compound  symmetry  system  theory  remark  result
1T-TaS<sub>2</sub>  P-3m1, #164  -  r2SCAN+rVV10  -  N(E) within ~0.2 eV of E<sub>F</sub> 0.491 states/eV per atom; mean Fermi velocity ⟨v<sub>F</sub>⟩ 5.438 10⁵ m/s
monoclinic ZnWO<sub>4</sub>  -  +0.75% uniaxial strain along [100]  DFT-LDA  -  strain energy per atom 0.301 meV atom⁻¹; σ<sub>uniaxial</sub> (tensile > 0) 1.179 GPa
MgZn<sub>2</sub>O<sub>3</sub>  P3m1, #156  -  SevenNet-l3i5 (machine-learned potential)  -  V/N 12.4 Å³/atom
Al3As2P  P3m1  -  PBE+D3  -  average electron effective mass 0.32 m0
Fe2Ni3Ag3  P4mm  -  EAM (force field)  doubtful: it relaxed to a cell whose proportions differ from the given one's by over 8%  B<sub>0</sub> 120 GPa
AlGa3O6  Cm  +0.75% biaxial strain in the (001) plane  GFN1-xTB (tight binding)  -  V/N 11.2 Å³/atom
Ge<sub>3</sub>Si  P3m1, #156  +2.25% shear strain between [0001] and [11-20]  SCAN  -  calculated energy gap 0.23 eV
LiCd5O3F5  R3m  +0.5% biaxial strain in the (0001) plane  SevenNet-l3i5+D3(BJ) (machine-learned potential)  -  V/N 15.4 Å³/atom
GaSb  -  sheet  r2SCAN+D4  doubtful  N(E) within ~0.2 eV of E<sub>F</sub> 0.080 states/eV per atom
TaRuO<sub>4</sub>  Cmmm, #65  -  PET-OMat-S (machine-learned potential)  -  arithmetic mean of the Voigt and Reuss shear moduli 74.18 GPa; polycrystalline Young's modulus (Hill) 199.5 GPa; isotropic Poisson ratio (VRH) 0.345; longitudinal wave speed c<sub>L</sub> in a polycrystal 6.136 km s⁻¹; transverse elastic wave velocity in the polycrystal 2.985 km s⁻¹; Debye temperature from elastic constants 442.3 K
La2CrO6  I-42m  -  DFT (PBEsol)  doubtful  harmonic average of the effective mass of holes over crystal directions 2.305 m0
VReSTe<sub>3</sub>  P3m1, #156  at 2 GPa  PBE+D3(BJ)  -  N(E) within ~0.2 eV of E<sub>F</sub> 0.710 states/eV per atom